Q: What does optB86b-vdW on r²SCAN geometries give for dissolved Co in RhAl (Pm-3m) (rich limits set by the pure elements or spontaneous vacancies, ignoring other compounds) (remark: the same calculation in r2SCAN missed its lab check; this route is in doubt)?
A: The activation energy for Rh-vacancy-mediated diffusion at equilibrium under Rh-rich conditions, referenced to the most stable site is 5.84 eV and the activation energy for Rh-vacancy-mediated diffusion at equilibrium under Al-rich conditions, referenced to the most stable site is 3.31 eV.